{"compound": "Rh3In6Te", "space_group": "No. 42", "method": "r²SCAN", "E_form [eV per atom]": -0.44}
{"compound": "NiTe3", "space_group": "No. 12", "method": "r²SCAN+rVV10", "E_form [eV per atom]": -0.08}
{"compound": "LiRe2Al", "space_group": "No. 216", "method": "r²SCAN", "E_form [eV per atom]": -0.22}
{"compound": "CsDyZnSe3", "space_group": "No. 63", "method": "r²SCAN+rVV10", "E_form [eV per atom]": -1.67}
{"compound": "CuMg23Mo7ReN32", "space_group": "Cm", "method": "r²SCANh", "E_form [eV per atom]": -0.93}
{"compound": "Y5AgBi3", "space_group": "No. 193", "method": "r²SCAN", "E_form [eV per atom]": -0.77}
{"compound": "Ca3Mg2As2Te2", "space_group": "No. 164", "method": "r²SCAN+rVV10", "E_form [eV per atom]": -1.47}
{"compound": "Mg3In2AlP3Se2S", "space_group": "No. 31", "method": "r²SCAN", "E_form [eV per atom]": -0.95}